Simulation summary

| crystal | space group | system | functional | result |
|---|---|---|---|---|
| okayamalite (Ca<sub>2</sub>B<sub>2</sub>SiO<sub>7</sub>) | - | [100] axis strained uniaxially by +1% | r2SCAN | mean electron effective mass 0.57 electron masses |
| FeCoPtAu5 | Pmm2 | - | PBEsol | density of states within about 0.2 eV of the Fermi level 0.609 states/eV per atom; spin polarisation near the Fermi level -53.49 %; largest spin moment on one atom 3.017 μB |
| B<sub>5</sub>P<sub>2</sub>As<sub>2</sub>Sb | R3m | - | HSEsol | calculated smallest direct gap 2.492 eV |
| GeH3Cl | Cmc21 | -1% biaxial strain in the (001) plane | PET-OMat-S+D3(BJ) (machine-learned potential) | volume 15.6 Å³ per atom |